Calculated properties

Sc4AsS3 (space group I4/mmm)
functional: DFT-r2SCAN
DOS near E$_F$ (about ±0.2 eV): 0.471 states/eV per atom

Sn4SiGe3 (space group R3m), -1.5% uniaxial strain along [0001]
functional: optB88-vdW
DOS near E$_F$ (about ±0.2 eV): 0.094 states/eV per atom

LaBi (space group P4/mmm), at 4.5 GPa
functional: DFT-r2SCAN
DOS near E$_F$ (about ±0.2 eV): 0.379 states/eV per atom

Pt$_4$AgPdPb$_2$ (space group C2/m), lattice parameters set to Pt$_4$AgPdGe$_2$ values
functional: DFT-r2SCAN
DOS near E$_F$ (about ±0.2 eV): 0.301 states/eV per atom

SrMgPd2Zn (space group I-4m2)
functional: DFT (LDA)
DOS near E$_F$ (about ±0.2 eV): 0.360 states/eV per atom

MgNbRh2 (space group Fm-3m), on the lattice of MgNbFe2
functional: PBEsol+SOC
DOS near E$_F$ (about ±0.2 eV): 0.814 states/eV per atom

Y3Ru2In (space group P4/mmm), +2% uniaxial strain along [100], other dimensions held
functional: HSEsol
DOS near E$_F$ (about ±0.2 eV): 0.404 states/eV per atom
E$_{strain}$: 4.713 meV/atom
uniaxial stress (+ tensile, − compressive): 3.631 GPa

In5N3As2 (space group R3m)
functional: SG4
remark: doubtful
DOS near E$_F$ (about ±0.2 eV): 0.112 states/eV per atom

BaAu$_4$Sb$_2$ (space group R$\bar{3}$m), lattice parameters set to SrAu$_4$Sb$_2$ values
functional: DFT-r2SCAN
DOS near E$_F$ (about ±0.2 eV): 0.222 states/eV per atom

Y$_2$RePt$_3$Si$_4$ (space group P$\bar{4}$m2), +4.5% (001) biaxial strain, out-of-plane dimension fixed
functional: DFT-PBEsol
DOS near E$_F$ (about ±0.2 eV): 0.393 states/eV per atom
E$_{strain}$: 74.95 meV/atom
average of the two in-plane principal stresses (tension taken as positive): 14.29 GPa

Ba$_2$AgAu$_4$Sb$_3$ (space group P$\bar{4}$m2), uniaxial strain ε = +2.25% along [110]
functional: PBEsol+D3
DOS near E$_F$ (about ±0.2 eV): 0.288 states/eV per atom

SrAg$_2$ (space group P6/mmm)
functional: PBEsol+D3(BJ)
DOS near E$_F$ (about ±0.2 eV): 0.349 states/eV per atom
mean Fermi velocity ⟨v$_F$⟩: 7.357 10⁵ m/s

RuCo$_5$ (space group Cmmm)
functional: DFT-HSE06
remark: doubtful: it relaxed to a cell whose proportions differ from the given one's by over 8%
DOS near E$_F$ (about ±0.2 eV): 0.311 states/eV per atom
spin polarization near the Fermi level: -36.59 %
maximum local spin moment: 2.284 μB

iridium (Ir)
functional: WC
DOS near E$_F$ (about ±0.2 eV): 0.918 states/eV per atom
mean Fermi velocity ⟨v$_F$⟩: 7.873 10⁵ m/s

Mg4RhPd2Ag (space group R-3m), on the lattice of Mg4RhNi2Ag
functional: DFT-PBEsol
DOS near E$_F$ (about ±0.2 eV): 0.421 states/eV per atom

Sc4Li3Zn (space group P4/mmm), on the lattice of Sc4Pd3Zn
functional: DFT-PBEsol
DOS near E$_F$ (about ±0.2 eV): 1.250 states/eV per atom
G$_H$: 28.22 GPa
Hill Young's modulus E$_H$: 74.50 GPa
second-order elastic constant C$_{11}$: 91.04 GPa
second-order elastic constant C$_{12}$: 60.82 GPa
second-order elastic constant C$_{13}$: 58.29 GPa